Crystal & System & Theory & Remark & Result \\
\hline
anatase-type TiO2 with Ti-site co-doping by 1 Ca and 2 Ta per 8 formula units & lowest arrangement found, stress-free, space group P1, the ideal anatase cell's axes a ≤ b, single domain at 0 K and fixed strain & r2SCAN+rVV10 with PBEsol's Born charges and ε∞ & this method missed its lab check; the cell is polar, so this may be a frozen ferroelectric's response & lowest principal static permittivity 20.2; middle principal static permittivity 37.4; highest principal static permittivity 53.5 \\
(101)-oriented TiO2/HfO2 superlattice in the rutile structure & 2 and 1 cation planes in turn, stress-free, space group P21/c, the ideal rutile cell's axes, single domain at 0 K and fixed strain & PBEsol & the same calculation in r2SCAN+rVV10 missed its lab check; the rutile cell can't hold a distortion that may lower it; undoped rutile TiO2 comes out much too soft & lowest principal static permittivity 79.6; middle principal static permittivity 176; highest principal static permittivity 320 \\
anatase-type TiO2 with Ti-site co-doping by 2 Sc and 1 W per 8 formula units & lowest arrangement found, stress-free, space group Cm, the ideal anatase cell's axes a ≤ b, single domain at 0 K and fixed strain & r2SCAN+rVV10 with PBEsol's Born charges and ε∞ & this method missed its lab check; a very soft mode makes the permittivity uncertain along one axis; functionals disagree over twofold along one direction; functionals disagree on whether it's polar; the cell is polar, so this may be a frozen ferroelectric's response & lowest principal static permittivity 21.1; middle principal static permittivity 75.4; highest principal static permittivity 286 \\
superlattice of alternating (110) layers of perovskite SrTiO3 and SrHfO3 & 1 and 1 cation planes in turn, stress-free, space group P21, pseudocubic axes a ≤ b, single domain at 0 K and fixed strain & LDA & the same calculation in r2SCAN+rVV10 missed its lab check; the cell is polar, so this may be a frozen ferroelectric's response; omits the quantum motion that keeps real SrTiO3 non-polar & lowest principal static permittivity 26.0; middle principal static permittivity 39.0; highest principal static permittivity 51.0 \\
(101)-oriented TiO2/SnO2 superlattice in the rutile structure & 1 and 1 cation planes in turn, stress-free, space group Pc, the ideal rutile cell's axes, single domain at 0 K and fixed strain & r2SCAN+rVV10 with PBEsol's Born charges and ε∞ & this method missed its lab check; the cell is polar, so this may be a frozen ferroelectric's response; undoped rutile TiO2 comes out much too soft & lowest principal static permittivity 22.8; middle principal static permittivity 50.2; highest principal static permittivity 58.1 \\
Sn-doped rutile TiO2 (6 Sn replacing Ti in 8 formula units) & one quasi-random cell, stress-free, space group Imm2, the ideal rutile cell's axes a ≤ b, single domain at 0 K and fixed strain & LDA & the same calculation in r2SCAN+rVV10 missed its lab check; a very soft mode makes the permittivity uncertain along one axis; functionals disagree over twofold along one direction; functionals disagree on whether it's polar; undoped rutile TiO2 comes out much too soft & lowest principal static permittivity 17.1; middle principal static permittivity 21.1; highest principal static permittivity 314 \\
rutile TiO2 with 1 Be for Ti and 2 F for O in 8 formula units & lowest arrangement found, stress-free, space group Cm, the ideal rutile cell's axes a ≤ b, single domain at 0 K and fixed strain & PBEsol & the same calculation in r2SCAN+rVV10 missed its lab check; the cell is polar, so this may be a frozen ferroelectric's response; undoped rutile TiO2 comes out much too soft & lowest principal static permittivity 63.9; middle principal static permittivity 79.0; highest principal static permittivity 99.6 \\
LaScO3 perovskite & (111) film at +2% biaxial strain, space group P21/c, pseudocubic axes a ≤ b ≤ c, single domain at 0 K and fixed strain & LDA & not checked against measurements & lowest principal static permittivity 29.3; middle principal static permittivity 31.2; highest principal static permittivity 35.3 \\
PbHfO3 perovskite & stress-free, space group R3c, pseudocubic axes a ≤ b ≤ c, single domain at 0 K and fixed strain & r2SCAN+rVV10 with PBEsol's Born charges and ε∞ & not checked against measurements; the cell is polar, so this may be a frozen ferroelectric's response & lowest principal static permittivity 52.5; middle principal static permittivity 99.2; highest principal static permittivity 101 \\
Ge-doped rutile TiO2 (1 Ge replacing Ti in 8 formula units) & (110) film at +2% biaxial strain, space group C2/m, the ideal rutile cell's axes a ≤ b, single domain at 0 K and fixed strain & r2SCAN+rVV10 with PBEsol's Born charges and ε∞ & this method missed its lab check; functionals disagree on whether it's polar; for one orientation of the dopants; the soft mode is very sensitive to the pseudopotentials; undoped rutile TiO2 comes out much too soft & lowest principal static permittivity 130; middle principal static permittivity 366; highest principal static permittivity 1500 \\
rutile TiO2 with 2 Mg for Ti and 4 Ta for Ti in 12 formula units & lowest arrangement found, stress-free, space group Cmmm, the ideal rutile cell's axes a ≤ b, single domain at 0 K and fixed strain & PBEsol & the same calculation in r2SCAN+rVV10 missed its lab check; undoped rutile TiO2 comes out much too soft & lowest principal static permittivity 123; middle principal static permittivity 150; highest principal static permittivity 299 \\
perovskite SrTiO3:La,N (1 La_Sr + 1 N_O per 8 f.u.) & lowest arrangement found, stress-free, space group P1, pseudocubic axes a ≤ b ≤ c, single domain at 0 K and fixed strain & r2SCAN+rVV10 with PBEsol's Born charges and ε∞ & this method missed its lab check; a very soft mode makes the permittivity uncertain along one axis; functionals disagree on whether it's polar; the cell is polar, so this may be a frozen ferroelectric's response; omits the quantum motion that keeps real SrTiO3 non-polar & lowest principal static permittivity 266; middle principal static permittivity 310; highest principal static permittivity 463 \\
a (001) superlattice of perovskite SrTiO3 and BaZrO3 & 1 and 1 cation planes in turn, stress-free, space group Pc, pseudocubic axes a ≤ b, single domain at 0 K and fixed strain & PBEsol & the same calculation in r2SCAN+rVV10 missed its lab check; the cell is polar, so this may be a frozen ferroelectric's response; omits the quantum motion that keeps real SrTiO3 non-polar & lowest principal static permittivity 33.1; middle principal static permittivity 46.4; highest principal static permittivity 53.6 \\
a (111) superlattice of rock-salt MgO and BeO & 4 and 2 cation planes in turn, stress-free, space group Cm, pseudocubic axes a ≤ b ≤ c, single domain at 0 K and fixed strain & PBEsol & not checked against measurements; the rock-salt cell is partly reconstructed; functionals give different space groups; r2SCAN+rVV10 misses the rise in permittivity seen in real (Be,Mg)O films & lowest principal static permittivity 8.55; middle principal static permittivity 12.0; highest principal static permittivity 12.1 \\
Sn-doped rutile TiO2 (3 Sn replacing Ti in 8 formula units) & one quasi-random cell, stress-free, space group Imm2, the ideal rutile cell's axes a ≤ b, single domain at 0 K and fixed strain & LDA & the same calculation in r2SCAN+rVV10 missed its lab check; functionals give different space groups; the cell is polar, so this may be a frozen ferroelectric's response; undoped rutile TiO2 comes out much too soft & lowest principal static permittivity 45.1; middle principal static permittivity 50.7; highest principal static permittivity 63.5 \\
Sn-doped rutile TiO2 (1 Sn replacing Ti in 8 formula units) & (101) film clamped to the lattice of IrO2, space group P-1, the ideal rutile cell's axes, single domain at 0 K and fixed strain & LDA & the same calculation in r2SCAN+rVV10 missed its lab check; for one orientation of the dopants; undoped rutile TiO2 comes out much too soft & lowest principal static permittivity 132; middle principal static permittivity 144; highest principal static permittivity 396 \\
B-doped rutile TiO2 with 2 B replacing Ti and 1 O vacancy per 16 formula units & lowest arrangement found, stress-free, space group P1, the ideal rutile cell's axes a ≤ b, single domain at 0 K and fixed strain & PBEsol & the same calculation in r2SCAN+rVV10 missed its lab check; the cell is polar, so this may be a frozen ferroelectric's response; undoped rutile TiO2 comes out much too soft & lowest principal static permittivity 73.0; middle principal static permittivity 101; highest principal static permittivity 102 \\
Hf-doped rutile TiO2 (1 Hf replacing Ti in 8 formula units) & (101) film clamped to the lattice of RuO2, space group P-1, the ideal rutile cell's axes, single domain at 0 K and fixed strain & PBEsol & the same calculation in r2SCAN+rVV10 missed its lab check; a very soft mode makes the permittivity uncertain normal to the film; for one orientation of the dopants; undoped rutile TiO2 comes out much too soft & lowest principal static permittivity 114; middle principal static permittivity 135; highest principal static permittivity 550 \\
perovskite LaLuO3 & (001) film at -1% biaxial strain, space group P21/m, pseudocubic axes a ≤ b, single domain at 0 K and fixed strain & PBEsol & not checked against measurements & lowest principal static permittivity 25.3; middle principal static permittivity 30.8; highest principal static permittivity 35.1 \\
BaTiO3 perovskite & stress-free, space group R3m, pseudocubic axes a ≤ b ≤ c, single domain at 0 K and fixed strain & PBEsol & the same calculation in r2SCAN+rVV10 missed its lab check; the cell is polar, so this may be a frozen ferroelectric's response & lowest principal static permittivity 34.4; middle principal static permittivity 66.1; highest principal static permittivity 67.4 \\
perovskite SrTiO3 with 1 Hf for Ti in 4 formula units & (111) film at +2% biaxial strain, space group P1, pseudocubic axes a ≤ b ≤ c, single domain at 0 K and fixed strain & LDA & the same calculation in r2SCAN+rVV10 missed its lab check; for one orientation of the dopants; the cell is polar, so this may be a frozen ferroelectric's response; omits the quantum motion that keeps real SrTiO3 non-polar & lowest principal static permittivity 47.2; middle principal static permittivity 87.6; highest principal static permittivity 117 \\
La-doped rutile TiO2 with 2 La replacing Ti and 1 O vacancy per 8 formula units & lowest arrangement found, (110) film at -2% biaxial strain, space group P1, the ideal rutile cell's axes a ≤ b, single domain at 0 K and fixed strain & LDA & the same calculation in r2SCAN+rVV10 missed its lab check; the rutile cell is probably only metastable; the rutile cell is partly reconstructed; for one orientation of the dopants; undoped rutile TiO2 comes out much too soft & lowest principal static permittivity 13.2; middle principal static permittivity 26.4; highest principal static permittivity 31.3 \\
Mg-doped rutile TiO2 with 1 Mg replacing Ti and 1 O vacancy per 8 formula units & lowest arrangement found, (001) film at 0% biaxial strain, space group Cm, the ideal rutile cell's axes a ≤ b, single domain at 0 K and fixed strain & LDA & the same calculation in r2SCAN+rVV10 missed its lab check; the cell is polar, so this may be a frozen ferroelectric's response; undoped rutile TiO2 comes out much too soft & lowest principal static permittivity 60.8; middle principal static permittivity 62.5; highest principal static permittivity 88.2 \\
(Y, Ta) co-doped SrTiO3 perovskite (1 Y and 1 Ta on Ti sites per 4 f.u.) & lowest arrangement found, stress-free, space group P1, pseudocubic axes a ≤ b ≤ c, single domain at 0 K and fixed strain & PBEsol & the same calculation in r2SCAN+rVV10 missed its lab check; the cell is polar, so this may be a frozen ferroelectric's response; omits the quantum motion that keeps real SrTiO3 non-polar & lowest principal static permittivity 29.6; middle principal static permittivity 36.0; highest principal static permittivity 78.3 \\
rutile TiO2 with 2 Al for Ti and 1 O vacancy in 16 formula units & lowest arrangement found, (110) film clamped to the lattice of RuO2, space group Cm, the ideal rutile cell's axes a ≤ b, single domain at 0 K and fixed strain & PBEsol & the same calculation in r2SCAN+rVV10 missed its lab check; the rutile cell can't hold a distortion that may lower it; for one orientation of the dopants; the cell is polar, so this may be a frozen ferroelectric's response; undoped rutile TiO2 comes out much too soft & lowest principal static permittivity 62.8; middle principal static permittivity 67.7; highest principal static permittivity 81.6 \\
perovskite SrTiO3:Sc,F (1 Sc_Ti + 1 F_O per 4 f.u.) & lowest arrangement found, stress-free, space group P1, pseudocubic axes a ≤ b ≤ c, single domain at 0 K and fixed strain & r2SCAN+rVV10 with PBEsol's Born charges and ε∞ & this method missed its lab check; functionals disagree on how polar it is; the cell is polar, so this may be a frozen ferroelectric's response; omits the quantum motion that keeps real SrTiO3 non-polar & lowest principal static permittivity 82.4; middle principal static permittivity 95.5; highest principal static permittivity 133 \\
rutile TiO2 with 1 N for O and 1 interstitial H in 8 formula units & lowest arrangement found, stress-free, space group Cm, the ideal rutile cell's axes a ≤ b, single domain at 0 K and fixed strain & PBEsol & the same calculation in r2SCAN+rVV10 missed its lab check; a very soft mode makes the permittivity uncertain along one axis; the cell is polar, so this may be a frozen ferroelectric's response; its symmetry isn't settled; undoped rutile TiO2 comes out much too soft & lowest principal static permittivity 101; middle principal static permittivity 165; lower bound on the highest principal static permittivity 350 \\
TiO2 (rutile) & (111) film strained 25% of the way to the lattice of RhO2, space group Imma, the ideal rutile cell's axes a ≤ b, single domain at 0 K and fixed strain & PBEsol & the same calculation in r2SCAN+rVV10 missed its lab check; its symmetry isn't settled; undoped rutile TiO2 comes out much too soft & lowest principal static permittivity 208; middle principal static permittivity 245; highest principal static permittivity 660 \\
SrTiO3 perovskite & (110) film clamped to the lattice of SrIrO3, space group Cc, pseudocubic axes a ≤ b, single domain at 0 K and fixed strain & LDA & the same calculation in r2SCAN+rVV10 missed its lab check; a very soft mode makes the permittivity uncertain normal to the film; the cell is polar, so this may be a frozen ferroelectric's response; omits the quantum motion that keeps real SrTiO3 non-polar & lowest principal static permittivity 293; middle principal static permittivity 437; highest principal static permittivity 830 \\
N/F co-substituted rutile TiO2 (1 N and 1 F per 16 f.u., each replacing one O) & lowest arrangement found, stress-free, space group Fmm2, the ideal rutile cell's axes a ≤ b, single domain at 0 K and fixed strain & LDA & the same calculation in r2SCAN+rVV10 missed its lab check; functionals disagree over twofold along one direction; functionals disagree on how polar it is; the cell is polar, so this may be a frozen ferroelectric's response; undoped rutile TiO2 comes out much too soft & lowest principal static permittivity 136; middle principal static permittivity 271; highest principal static permittivity 291 \\
NaTaO3 perovskite & (001) film at -1% biaxial strain, space group Pnma, pseudocubic axes a ≤ b, single domain at 0 K and fixed strain & LDA & the same calculation in r2SCAN+rVV10 missed its lab check; the soft mode is very sensitive to the pseudopotentials & lowest principal static permittivity 79.7; middle principal static permittivity 87.5; highest principal static permittivity 171 \\
SrTiO3 perovskite with 2 H_i and 1 V_Sr per 8 f.u. & lowest arrangement found, stress-free, space group Pm, pseudocubic axes a ≤ b ≤ c, single domain at 0 K and fixed strain & LDA & the same calculation in r2SCAN+rVV10 missed its lab check; the cell is polar, so this may be a frozen ferroelectric's response; omits the quantum motion that keeps real SrTiO3 non-polar & lowest principal static permittivity 41.9; middle principal static permittivity 114; highest principal static permittivity 142 \\